DFT results

At the MN12-SX level, As2SSe2 [C2/m, monoclinic] (under 2 GPa) shows a R at 589 nm of 48.26 %, a n(589 nm) of 5.237, a n(193 nm) of 1.154 and an extinction coefficient at 193 nm of 2.269. In experiments on As2SSe2 (amorphous) at ambient pressure, the refractive index is 2.7 (at 1550 nm).

At the SevenNet-l3i5 (machine-learned potential) level, intermetallic RuAl3 [P63/mmc, hexagonal] shows a V/N of 15.5 Å^3/atom.